First-principles data

We ran r2SCAN meta-GGA on Sc5Ag in P4/mmm, No. 123 and found that its mean Bader charge on silver atoms is -1.80 e. We ran r2SCAN meta-GGA on Y4CPSe2 in P2/m, No. 10 and found that its real relative permittivity (n² − k²) at 633 nm is 9.2 and its imaginary dielectric function ε_2(633 nm) is 4.7.